Calculated properties

Q: What does CCSD(T)//PBE0-D3(BJ) give for the gas-phase reaction GeMe3Et → GeMe2Et + Me?
A: The reaction enthalpy for bond cleavage at 298 K is 339.3 kJ mol⁻¹.

Task: estimate the ωB97M(2)//PBE0-D3(BJ) result for the gas-phase reaction Hf(NEtMe)4 → Hf(NEtMe)3 + NEtMe (remark: not checked against measurements).
Answer: reaction enthalpy for bond cleavage at 298 K 398.8 kJ mol⁻¹

Task: estimate the r²SCAN-D4//PBE0-D3(BJ) result for the gas-phase reaction ReCl3 → ReCl2 + Cl (remark: a ground state's spin is unsure).
Answer: reaction enthalpy for bond cleavage at 298 K 333.4 kJ mol⁻¹

Q: What does r²SCAN-D4//PBE0-D3(BJ) give for the gas-phase reaction Te(NiPr2)2 → Te(NiPr2) + NiPr2 (remark: not checked against measurements)?
A: The reaction enthalpy for bond cleavage at 298 K is 132.9 kJ mol⁻¹.

Q: What does CCSD(T)//PBE0-D3(BJ) give for the gas-phase reaction HfCl3(NMe2) → HfCl3 + NMe2 (remark: not checked against measurements)?
A: The reaction enthalpy for bond cleavage at 298 K is 410.6 kJ mol⁻¹.

Q: What does CCSD(T)//PBE0-D3(BJ) give for the gas-phase reaction Si(OMe)3(OPh) → Si(OMe)3 + OPh (remark: not checked against measurements)?
A: The reaction enthalpy for bond cleavage at 298 K is 451.1 kJ mol⁻¹.

Task: estimate the ωB97M(2)//PBE0-D3(BJ) result for the gas-phase reaction Sn(SiMe3)Cl3 → SnCl3 + SiMe3.
Answer: reaction enthalpy for bond cleavage at 298 K 309.0 kJ mol⁻¹

Q: What does ωB97M-V//PBE0-D3(BJ) give for the gas-phase reaction CrO2(OiPr)2 → CrO2(OiPr) + OiPr (remark: not checked against measurements; unsure, as CCSD(T) disagrees)?
A: The reaction enthalpy for bond cleavage at 298 K is 281.8 kJ mol⁻¹, the reaction Gibbs free energy at 298 K and 1 bar is 217 kJ mol⁻¹, the reaction Gibbs free energy at 500 K and 1 bar is 172 kJ mol⁻¹ and the reaction Gibbs free energy at 700 K and 1 bar is 128 kJ mol⁻¹.

Q: What does r²SCAN-D4//PBE0-D3(BJ) give for the gas-phase reaction BiMe2Ph → BiMe2 + Ph (remark: not checked against measurements)?
A: The reaction enthalpy for bond cleavage at 298 K is 231.7 kJ mol⁻¹.

Task: estimate the r²SCAN-D4//PBE0-D3(BJ) result for the gas-phase reaction BMe2(NH2) → BMe2 + NH2 (remark: not checked against measurements).
Answer: reaction enthalpy for bond cleavage at 298 K 538.1 kJ mol⁻¹

Task: estimate the ωB97M(2)//PBE0-D3(BJ) result for the gas-phase reaction HfEt4 → HfEt3 + Et (remark: not checked against measurements).
Answer: reaction enthalpy for bond cleavage at 298 K 319.5 kJ mol⁻¹

Q: What does ωB97M-V//PBE0-D3(BJ) give for the gas-phase reaction ZnH(iBu) → ZnH + iBu (remark: this method missed its lab check)?
A: The reaction enthalpy for bond cleavage at 298 K is 291.8 kJ mol⁻¹, the reaction Gibbs free energy at 298 K and 1 bar is 242 kJ mol⁻¹, the reaction Gibbs free energy at 500 K and 1 bar is 208 kJ mol⁻¹ and the reaction Gibbs free energy at 700 K and 1 bar is 173 kJ mol⁻¹.

Q: What does ωB97M(2)//PBE0-D3(BJ) give for the gas-phase reaction Zr(SiH3)(OMe)3 → Zr(OMe)3 + SiH3 (remark: not checked against measurements)?
A: The reaction enthalpy for bond cleavage at 298 K is 257.5 kJ mol⁻¹.

Q: What does CCSD(T)//PBE0-D3(BJ) give for the gas-phase reaction Zn(NMe2)2 → Zn(NMe2) + NMe2 (remark: not checked against measurements)?
A: The reaction enthalpy for bond cleavage at 298 K is 308.7 kJ mol⁻¹.

Q: What does ωB97M(2)//PBE0-D3(BJ) give for the gas-phase reaction Co(acac)2 → Co(acac) + acac (acac: acetylacetonato) (remark: not checked against measurements)?
A: The reaction enthalpy for bond cleavage at 298 K is 424.8 kJ mol⁻¹.

Q: What does r²SCAN-D4//PBE0-D3(BJ) give for the gas-phase reaction GeF4(NMe3) → GeF4 + NMe3 (remark: not checked against measurements)?
A: The reaction enthalpy for bond cleavage at 298 K is 96.6 kJ mol⁻¹.

Q: What does CCSD(T)//PBE0-D3(BJ) give for the gas-phase reaction Se(nPr)2 → Se(nPr) + nPr?
A: The reaction enthalpy for bond cleavage at 298 K is 270.8 kJ mol⁻¹.

Q: What does PBE0-D3(BJ) give for the gas-phase reaction GaH3(OMe2) → GaH3 + Me2O (remark: this method missed its lab check)?
A: The reaction enthalpy for bond cleavage at 298 K is 60.7 kJ mol⁻¹ and the reaction entropy at a temperature of 298 K and a pressure of 1 bar is 129 J/(mol K).

Task: estimate the ωB97M(2)//PBE0-D3(BJ) result for the gas-phase reaction Pt(CO)3(PEt3) → Pt(CO)2(PEt3) + CO (remark: not checked against measurements).
Answer: reaction enthalpy for bond cleavage at 298 K 72.8 kJ mol⁻¹

Task: estimate the ωB97M-V//PBE0-D3(BJ) result for the gas-phase reaction TiCl3(OH) → TiCl2(OH) + Cl.
Answer: reaction enthalpy for bond cleavage at 298 K 360.8 kJ mol⁻¹, reaction Gibbs free energy at 298 K and 1 bar 320 kJ mol⁻¹, reaction Gibbs free energy at 500 K and 1 bar 293 kJ mol⁻¹ and reaction Gibbs free energy at 700 K and 1 bar 266 kJ mol⁻¹

Task: estimate the ωB97M-V//PBE0-D3(BJ) result for the gas-phase reaction AlH2F → AlH2 + F (remark: not checked against measurements).
Answer: reaction enthalpy for bond cleavage at 298 K 664.6 kJ mol⁻¹, reaction Gibbs free energy at 298 K and 1 bar 625 kJ mol⁻¹, reaction Gibbs free energy at 500 K and 1 bar 598 kJ mol⁻¹ and reaction Gibbs free energy at 700 K and 1 bar 571 kJ mol⁻¹

Task: estimate the ωB97M-V//PBE0-D3(BJ) result for the gas-phase reaction NbF4(NCO) → NbF4 + NCO (remark: not checked against measurements).
Answer: reaction enthalpy for bond cleavage at 298 K 362.7 kJ mol⁻¹, reaction Gibbs free energy at 298 K and 1 bar 313 kJ mol⁻¹, reaction Gibbs free energy at 500 K and 1 bar 277 kJ mol⁻¹ and reaction Gibbs free energy at 700 K and 1 bar 241 kJ mol⁻¹

Task: estimate the ωB97M(2)//PBE0-D3(BJ) result for the gas-phase reaction PtCp2 → PtCp + Cp (remark: not checked against measurements).
Answer: reaction enthalpy for bond cleavage at 298 K 369.4 kJ mol⁻¹

Task: estimate the r²SCAN-D4//PBE0-D3(BJ) result for the gas-phase reaction Mo(EtCp)(CO)2(NO) → Mo(EtCp)(CO)(NO) + CO (remark: this method missed its lab check).
Answer: reaction enthalpy for bond cleavage at 298 K 236.3 kJ mol⁻¹